Within rev-vdW-DF2, the reaction Mo(CH2CHCH2)Cp(CO)* → Mo(CH2CHCH2)(CO)* + (Cp)* on Mo(110) (remark: DFT didn't follow the whole path) is found to have a dTS(Mo-C), breaking bond of 2.33 Å, an abs(ν_imag) at the TS, rigid slab of 90 cm-1, a transition-state net Bader charge of the adsorbate of -1.86 e and a change in forward activation energy on including zero-point energy of -0.10 eV.